crystal	case	theory	remark	molecular adsorption energy (negative if bound) [eV]
SiOCH, modeled as methylated amorphous SiO2 with 2.8 Si-CH3 and 1.4 OH per nm²	RuO4 adsorbed on a full inhibitor layer of 1,3-dimethylimidazol-2-ylidene (bound by IMe + H* → C5H9N2*; 0.7 per nm²), cell footprint 1.45 nm²	rev-vdW-DF2//r²SCAN+rVV10	not checked against measurements; one patch of a glass that a learned potential made; the slab may have a lower form	-0.35
a-Ta2O5 with a surface OH coverage of 4.7 per nm²	HfCl4 adsorbed on a full inhibitor layer of ethanol (bound by EtOH + OH* → C2H5O* + H2O; 4.7 per nm²), cell footprint 1.27 nm²	rev-vdW-DF2//r²SCAN+rVV10	not checked against measurements; one patch of a glass that a learned potential made; the slab has a lower form	-0.38
amorphous HfO2 with 6.7 OH per nm²	dichlorobis(cyclopentadienyl)hafnium adsorbed on a full inhibitor layer of acetylacetone (enol) (bound by Hacac + OH* → C5H7O2* + H2O; 3.3 per nm²), less one molecule per cell,, 1.19 nm² cell	ωB97M-V//r²SCAN+rVV10	not checked against measurements; one patch of a glass that a learned potential made	-0.78
amorphous Si3N4 with 4.3 NH2 and 4.3 NH per nm²	tetrakis(dimethylamido)molybdenum adsorbed on a full inhibitor layer of acetylacetone (enol) (bound by Hacac + NH2* → C5H7O2* + NH3; 3.4 per nm²), 1.16 nm² cell	r²SCAN+rVV10	not checked against measurements; one patch of a glass that a learned potential made; the slab has a lower form	-0.94